HfZrO4 [Pc], Mg on Hf's site, polar orthorhombic phase, Hf and Zr in alternate (001) planes, charge -1, spin 1/2, about C1 symmetry, nucleus: O with 2 Zr at 2.05 to 2.14 Å and 1 Hf at 2.14 Å, 2.79 Å from the atom with the most spin; r²SCAN on HSE06 geometries (remark: in a test radical the isotropic part was over 25% off the all-electron value); isotropic ¹⁷O hyperfine coupling a -5.94 MHz; axial ¹⁷O hyperfine coupling b (A∥ = a + 2b) -4.50 MHz